PBEsol (partly with r2SCAN force constants) + T-matrix gives a niobium-for-silicon substitution in zincblende Ge₀.₅Si₀.₅ (F4̄3m) (ordered configuration, -1 charge state, 2 unpaired spins) (remark: not checked against measurements; leaves out scattering by the defect's spin or reorientation; from a small supercell, whose images affect the defect strongly; the real, disordered material conducts heat much less well) a frequency of the lowest phonon-scattering resonance, sharp or broad, determined from scattering phase shifts of 1.7 THz. r2SCAN + T-matrix gives an arsenic-for-nitrogen substitution in wurtzite aluminium nitride (uncharged) (remark: not checked against measurements) a frequency of the lowest phonon-scattering resonance, sharp or broad, determined from scattering phase shifts of 4.0 THz.